Computed values

B2 PdAl (space group Pm-3m) | r2SCAN meta-GGA | magnetic moment 0.00 μB per atom